Formula; Space group; Case; Functional; Result; expt.
Al4P3As; R3m, No. 160; -; PET-MAD-S 1.6 (machine-learned potential); "elastic tensor component C44 39.98 GPa; ν (Hill average) 0.253; Vickers hardness predicted by an empirical model 6.853 GPa; aggregate compressional wave velocity VP 7.110 km/s; speed of sound (shear waves, polycrystal) 4.090 km/s; θD from the mean sound velocity 489.4 K"; -
TaWVRu; F-43m; -; r²SCAN; "elastic tensor component C44 85.42 GPa; direction-averaged ωp 3.239 eV; orientationally averaged ρλ figure of merit 23.75 10⁻¹⁶ Ω m²; ν (Hill average) 0.320; aggregate compressional wave velocity VP 5.398 km/s; speed of sound (shear waves, polycrystal) 2.775 km/s"; -
LuCuS2; P3m1; -; PET-OMAD-S (machine-learned potential); "elastic tensor component C44 10.00 GPa; ν (Hill average) 0.384; aggregate compressional wave velocity VP 3.948 km/s; speed of sound (shear waves, polycrystal) 1.714 km/s; θD from the mean sound velocity 217.0 K"; -
CuPt-ordered InGaAs2; -; -; GGA-PBEsol; "elastic tensor component C44 28.79 GPa; ν (Hill average) 0.274; Vickers hardness predicted by an empirical model 4.849 GPa; aggregate compressional wave velocity VP 4.349 km/s; speed of sound (shear waves, polycrystal) 2.427 km/s; θD from the mean sound velocity 273.4 K"; -
wurtzite indium phosphide; -; -; PET-OMAD-S (machine-learned potential); "elastic tensor component C44 26.57 GPa; ν (Hill average) 0.295; Vickers hardness predicted by an empirical model 4.548 GPa; aggregate compressional wave velocity VP 4.663 km/s; speed of sound (shear waves, polycrystal) 2.515 km/s; θD from the mean sound velocity 284.3 K"; "InP (F-43m): Poisson's ratio = 0.36, microindentation hardness = 540 kgf/mm², longitudinal speed of sound = 4.99 km/s; InP (zincblende, F-43m): transverse speed of sound = 3.103 km/s (300 K, one of two shear modes), Debye temperature = 321 K (0 K)"
blue gold (AuIn2); -; at 4 GPa; GGA-PBE; "elastic tensor component C44 23.66 GPa; ν (Hill average) 0.373; aggregate compressional wave velocity VP 3.227 km/s; speed of sound (shear waves, polycrystal) 1.450 km/s; θD from the mean sound velocity 170.4 K"; AuIn2 (CaF2 type, Fm-3m) at ambient pressure: Debye temperature = 187 K (calorimetric, extrapolated to 0 K)
fluorite-type PtGa2; -; -; revPBE; "elastic tensor component C44 24.23 GPa; ν (Hill average) 0.406; aggregate compressional wave velocity VP 3.613 km/s; speed of sound (shear waves, polycrystal) 1.440 km/s; θD from the mean sound velocity 183.3 K"; -
CdHgSeTe; R3m, No. 160; -; PET-OMAD-S (machine-learned potential); "elastic tensor component C44 9.53 GPa; ν (Hill average) 0.377; aggregate compressional wave velocity VP 2.979 km/s; speed of sound (shear waves, polycrystal) 1.322 km/s; θD from the mean sound velocity 140.9 K"; -